According to r2SCAN meta-GGA, the (110) surface of SrB6 (Pm-3m) (11.8 Å film) has an average distance from each atom to its closest neighbor of 1.876 Å, a film thickness (nucleus to nucleus) of 10.58 Å and a shortest interatomic distance of 1.610 Å. According to vdW-DF2, the (112̄0) C40 TiSi₂ surface (6.2 Å thick film) (remark: doubtful: it includes the strain energy of another functional's geometry) has a surface energy per unit area of 1.43 J/m2. At the r²SCAN+D3(BJ)-ATM level, cadmium replacing tin in Ca₂SnO₄ (Pbam) (substituted fraction x = 1/4) shows a theoretical largest Eg near the Fermi energy of 2.513 eV and a theoretical HOMO-LUMO gap of 0.088 eV. Measurements on undoped Ca2SnO4 (Pbam) find a band gap of 5.05 eV. At the GGA-PBEsol level, tin replacing aluminum in AuAl (P3̄1m) (substituted fraction x = 1/18) shows an energy of substitution of 0.96 eV. At the TASK level, the (112̄0) NiAs-type MgTe surface (P6₃/mmc) (12.5 Å thick film) shows an ionisation energy of 6.10 eV. At the HSE06 hybrid DFT level, a (100) film of MgHf2Ni2 (about 7 Å thick (on the ordered crystal's own axes), with Ti for the outermost Hf) shows a net magnetic moment μ of 0.32 μB per atom. At the r2SCAN meta-GGA level, the (110) HgSb₂ surface (I4₁/amd) (8.2 Å thick film) shows a surface energy per unit area of -0.01 J/m2. At the rVV10 level, aluminum replacing carbon in CuC₂N₃ (Cmcm) (substituted fraction x = 1/12) shows a total magnetic moment per cell of 1 μ_B and a maximum local spin moment of 0.221 μ_B. According to r2SCAN meta-GGA, a sheet of Pt4S3Se5 (remark: doubtful) has an ionisation energy of 5.88 eV. At the PET-MAD-S 1.6 (machine-learned potential) level, the (100) Cu₂GeSSe₂ surface (Imm2) (11.7 Å thick film) shows a surface energy per unit area of 0.35 J/m2. At the r2SCAN meta-GGA level, Ta₄V₂MnCo₅ (Amm2) shows an atomic volume of 13.2 Å3/atom. At the PET-OMAD-S (machine-learned potential) level, selenium replacing sulfur (site 5 of 6) in ZrNbSnS₆ (P3m1) (substituted fraction x = 1/24) (remark: doubtful: it includes the strain energy of another functional's geometry) shows an energy of substitution of 0.27 eV.